- F5 Mo2 (C2/c, No. 15): DFT (LDA) volume 11.7 Å³ per atom
- Mo1 N2 Ti1 (P3m1, No. 156): PET-OMat-S (machine-learned potential) elastic constant C<sub>44</sub> 178.9 GPa